formula; space group; system; functional; remark; ω_max(Γ) [cm⁻¹]
AgMgCsS2; Cmme, #67; -3% (010) biaxial strain; HISS+SOC; without LO-TO splitting; 408
Pd2Pt2Co; I4mm, #107; -; DFT-r2SCAN; without LO-TO splitting; 243
Co3Ni; Pmmm, #47; -; DFT-r2SCAN; without LO-TO splitting; 260
Mo2TiSi2C5; R3m, #160; +2% (0001) biaxial strain; DFT-PBEsol; without LO-TO splitting; 758
half-Heusler IrNbGe; -; -; optB88-vdW; without LO-TO splitting; 210
CuLiAu6Sc4; I4mm, #107; -; DFT-r2SCAN; without LO-TO splitting; 428
RbCl2; C2/m, #12; -; HISS; without LO-TO splitting; 508
MnHg2MgTe4; P-4m2, #115; -; HISS; "not the ground state; without LO-TO splitting"; 271